Calculated properties

1. monolayer MoS2, after adsorbing 5.7 H per nm², reaction 1/2 H2(g) → H(surface), 1.40 nm² cell: rev-vdW-DF2//r2SCAN+rVV10 (remark: not checked against measurements; this coverage is unstable against its neighbours, or a lower structure was missed) integral reaction energy at this coverage, averaged from zero coverage 1.33 eV, mean reaction energy between 2.9 nm⁻² and this coverage 1.21 eV
2. aqueous [As(C3H2O4)(OH)4]⁻, trigonal bipyramidal, singlet, ligand bound by 1 carboxyl O; ligand, in any protonation state: malonate: ωB97M-V/SMD//B3LYP-D4 with no outer waters IAO charge on As 2.16 e, intrinsic atomic orbital charge on the malonate ligand -1.43 e, mean partial charge per coordinated hydroxide in the intrinsic atomic orbital basis -0.43 e, IAO partial charge of the most positively charged hydrogen atom 0.426 e
3. splitting of surface-bound C2H2 into 2 surface-bound CH fragments on silicon-terminated CoSi2(111): rev-vdW-DF2 (remark: the saddle has no imaginary mode on a rigid slab) stretched C–C distance of the dissociating bond in the transition state 2.70 Å, q_ads(TS), net Bader charge -2.49 e, zero-point energy correction to the forward activation energy -0.12 eV
4. reaction Co(iPr-amd)* + O* → Co(CH3CH(CH2)NC(CH3)NCH(CH3)CH3)* + OH* on Co(0001), iPr-amd: N,N'-diisopropylacetamidinate: rev-vdW-DF2 dTS(C-H), breaking bond 1.48 Å, length of the forming H-O bond in the transition state 1.17 Å, rigid-slab imaginary frequency at the first-order saddle point, given as a positive number 1118 cm⁻¹, q_ads(TS), net Bader charge -1.07 e, zero-point energy correction to the forward activation energy -0.16 eV
5. the reaction Ta(CH3)2Cl2* → Ta(CH3)Cl2* + CH3* on Al-terminated Al3Ta(110): harmonic transition-state theory on rev-vdW-DF2 (remark: this method missed its lab check on barriers) lg(k_fwd/s⁻¹) at 200 °C 7.2, lg(k_fwd/s⁻¹) at 300 °C 8.3, lg(k_fwd/s⁻¹) at 400 °C 9.0, log10 of the reverse rate coefficient in s⁻¹ per surface site at 300 °C, for unit coverages of the reacting species 7.9
6. reaction of adsorbed SiN(CH3)2 with adsorbed H to give adsorbed HN(CH3)2 and adsorbed Si on the Si-terminated (110) surface of Mo5Si3: rev-vdW-DF2 (remark: the saddle is only one stage's, and another may be higher; DFT didn't follow the whole path) dTS(N-Si), breaking bond 1.88 Å, length of the forming N-H bond in the transition state 1.45 Å, rigid-slab imaginary frequency at the first-order saddle point, given as a positive number 1346 cm⁻¹, q_ads(TS), net Bader charge -0.07 e, zero-point energy correction to the forward activation energy -0.07 eV
7. β-silicon nitride (P6_3/m), carbon-oxygen pair (C(Si)–O(N)), charge -2, spin 1/2, on the N site with 3 Si at a mean 1.74 Å, about C1 symmetry, nucleus: Si with 4 N at 1.71 to 1.74 Å, 2.51 Å from the atom with the most spin: DD-PBE0 on HSE06 geometries atomic spin population (Voronoi partitioning) 0.023 electrons
8. reactant complex of the gas-phase abstraction Ir(EtCp)(cod) + H → Ir(cyclo[C(CH2CH2)CHCHCHCH])(cod) + H2, doublet; cod: 1,5-cyclooctadiene: PW6B95-D3(BJ)//ωB97X-D3(BJ) (remark: not checked against measurements) ΔH(298 K) relative to separated reactants -0.7 kJ/mol
9. clean GaAs(110), reaction AsH3(g) → AsH2* + H* (dissociative adsorption; AsH2 goes to the Ga atom and H to the As atom) at two top atoms that surface each other across a trough (bare Ga and bare As), 1.35 nm² cell: transition-state theory on RPBE//r2SCAN+rVV10 (remark: r2SCAN+rVV10 missed its lab check on barriers) log10(rate/s⁻¹) per free site from the gas at 1 Torr, 400 °C -1.1, log10(rate/s⁻¹) per free site from the gas at 1 Torr, 550 °C -0.4, log10(rate/s⁻¹) per free site from the gas at 1 Torr, 700 °C 0.1
10. the aqueous equilibrium [GeF4(OH)2]²⁻ + HF ⇌ [GeF5(OH)]²⁻ + H2O: PBE0-D3(BJ)/SMD//B3LYP-D4 with no outer waters (remark: not checked against measurements, and ωB97M-V/SMD's mean absolute error on binding constants is 8.1 log units) log K at 25 °C 9.4
11. substrate-free Hf0.5Zr0.5O2 film 6 cation layers thick, cut parallel to the (-111) plane of the monoclinic P21/c crystal, Hf and Zr in alternate planes, bare, doped with 2 Y for Hf and 1 O vacancy per 44 Å² cell, dopants in the outermost cation layer: one-shot HSE06 on r2SCAN+rVV10 orbitals and geometries (remark: not checked against measurements) E_sol (from bixbyite Y2O3, releasing m-HfO2) -0.333 eV per Y
12. clean tungsten (110) versus OH-terminated amorphous SiO2 (4.1 OH/nm²), initial uptake of trimethylaluminium with no inhibitor, precursor partial pressure 10 Pa: transition-state theory on r2SCAN+rVV10 (no better than guessing on published processes) (remark: this method missed its lab check on sticking probabilities; first steps on ideal surfaces, not a film's selectivity; one patch of a glass that a learned potential made; the slab has a lower form; this approach missed its lab check on selectivity; uptake on W(110) may be too high) log10(R_W(110)/R_SiO2) for uptake at 150 °C 0.0, log10(R_W(110)/R_SiO2) for uptake at 250 °C 0.0, log10(R_W(110)/R_SiO2) for uptake at 350 °C 0.0
13. the reaction Al(CH3)3* → Al(CH3)2* + CH3* on Al/Ni-terminated NiAl(110) precovered with 22.4 Ni per nm², 0.94 nm² cell: harmonic transition-state theory on r2SCAN+rVV10//rev-vdW-DF2 (remark: the same calculation in rev-vdW-DF2 missed its lab check on clean surfaces' barriers; the surface itself rearranges; may include the slab's own magnetism; the program warned about an electronic state; the layer rearranges into a higher form than its reference, and a lower one may exist; an adsorbed state may be short-lived; may be too fast, as any rise to the separated fragments isn't counted) lg(k_fwd/s⁻¹) at 200 °C 11.7, lg(k_fwd/s⁻¹) at 300 °C 11.9, lg(k_fwd/s⁻¹) at 400 °C 12.1
14. cubic cobalt monosilicide (CoSi) (P2_13), freestanding NW (wire axis ∥ [110], D = 0.42 nm), periodic Co4Si4 cell of 8 atoms, current parallel to the wire, at 300 K: r²SCAN (remark: not checked against measurements; partly reconstructed from the ideal cut; magnetic here, unlike the bulk, perhaps spuriously) ballistic conductance Gb with EF shifted by -0.2 eV 0.646 G₀, ballistic conductance Gb with EF shifted by -0.1 eV 0.0330 G₀, ballistic conductance Gb with EF shifted by +0.1 eV 0.0749 G₀, ballistic conductance Gb with EF shifted by +0.2 eV 1.02 G₀
15. cubic niobium (Nb) (Im-3m): GGA-PBEsol (remark: not checked against measurements) SF, summed over both spins 79.6 Å⁻², Fermi velocity averaged over the Fermi surface 6.93 ×10⁵ m/s, g(EF), electronic density of states per atom at the Fermi level 1.42 states/(eV atom)
16. single W adatom on a free-standing pristine 1H-MoTe2 monolayer: RPBE on r2SCAN+rVV10 geometries (remark: the same calculation in r2SCAN+rVV10 missed its lab check) adsorption energy at the most stable site, relative to the isolated atom (positive = bound) 4.78 eV, transition-state energy relative to the isolated atom, for passage through the sheet -0.76 eV
17. a free-standing (100) film of 10 cation layers cut from rutile (P42/mnm) GeO2, bare: r2SCAN+rVV10 (remark: this method missed its lab check) deviation of the cation interplanar spacing d_1,2 from its bulk value (planes indexed from the surface, averaged over the two film surfaces) 0.0 %, deviation of the cation interplanar spacing d_2,3 from its bulk value (planes indexed from the surface, averaged over the two film surfaces) 0.3 %, deviation of the cation interplanar spacing d_3,4 from its bulk value (planes indexed from the surface, averaged over the two film surfaces) 0.2 %, deviation of the cation interplanar spacing d_4,5 from its bulk value (planes indexed from the surface, averaged over the two film surfaces) 0.1 %, deviation of the cation interplanar spacing d_5,6 from its bulk value (planes indexed from the surface, averaged over the two film surfaces) 0.1 %
18. Ir(111) slab with a p(2×2) array of O adatoms in threefold fcc positions (¼ monolayer), surface Ir atom (bonded to 9 Ir, and to C of the adsorbate; 1.1 Å below the adsorbate-free surface's top heavy atom) beside reacted CF (split into CO (with O from the slab, on Ir) and F (on Ir)), θ = 0.98 nm⁻²: r2SCAN ΔSCF on r2SCAN+rVV10 geometries (remark: its lab check passed, but had no case like this; other products may be lower) binding energy Eb of the iridium 4f7/2 level with respect to the Fermi energy after calibration to one experimental line 60.91 eV, iridium 4f7/2 core-electron binding energy shift (ΔCEBE) from the same level in the substrate 0.11 eV, Ir 4f7/2 initial-state shift vs. the substrate line -0.25 eV, Ir 4f7/2 XPS shift due to final-state effects, measured from the substrate's own peak 0.36 eV
19. a single Rh adatom at a B step (with a triangular microfacet), with Bi in every second site of its edge, of Rh(111): transition-state theory on r2SCAN+rVV10 with PBEsol's prefactor (remark: this method missed its lab check on barriers; the slab's magnetism may be an artefact; the added element's arrangement is assumed; only a scale, as the barrier is under 3 kT) per-path rate constant for adatom hopping on the terrace at 400 °C 1.1e+11 s⁻¹
20. cubic zinc telluride (ZnTe) (F-43m), Al_Zn at the (111) CTB, rotational twin, charge state +1: PBEsol on r2SCAN geometries (remark: not checked against measurements) dopant segregation energy at the site closest to the fault plane, taken from the side of the polar fault with the lower dopant energy, negative values meaning segregation is favored -0.003 eV, minimum segregation energy over sites near the planar fault, for the side of the polar fault on which the defect has the lower energy, negative if bound to the fault -0.004 eV
21. clean monoclinic HfO2(-111) surface, Cl atom (bonded to Hf) of intact adsorbed HfCl4, θ = 0.76 nm⁻²: r2SCAN ΔSCF on r2SCAN+rVV10 geometries (remark: not checked against measurements; partly dissociated, with a bond stretched by over 18%) Cl 2p3/2 binding energy minus that of Cl bonded to Hf in gaseous HfCl4 -2.33 eV, initial-state contribution to the Cl 2p3/2 core-level shift relative to Cl bonded to Hf in gas-phase HfCl4 -1.24 eV, final-state contribution to the Cl 2p3/2 core-level shift relative to Cl bonded to Hf in gas-phase HfCl4 -1.09 eV
22. thermal ALD of TiSi2 on Si-terminated C54-TiSi2(111) from Ti(CH3)2Cp2, then SiH3N(CH3)2, doses: 10 Pa for 2 s then 100 Pa for 10 s, with 5 s purges: a mean-field microkinetic model on optB88-vdW//rev-vdW-DF2 (worse than guessing on published processes) (remark: this model missed its lab check; the model has no sink for the precursor's carbon, so any that stays limits growth; saturation is unsure, as dense layers rebuild the surface; no growth of TiSi2, with solid C favoured; that may be false, as this functional puts deposition too far uphill; not yet steady) net Si deposition per ALD cycle at 100 °C 0.00 atoms/nm², net Ti deposition per ALD cycle at 100 °C 0.00 atoms/nm²
23. diamond-cubic Ge (Fd-3m), interstitial P: r²SCAN d_min(P–Ge), q = +1 2.22 Å, d_min(P–Ge), q = 0 2.21 Å, d_min(P–Ge), q = -1 2.20 Å
24. Si dangling bond (backed by two N and one O) with B in place of the Si near the interface of Si4O5N2 on Si(001), z = 1.9 Å into amorphous Si4O5N2, with z = 0 at interface 1: HSE (remark: one site in one model; shallow levels aren't counted) stable defect charge state q from VBM to CBM of Si 0.00 e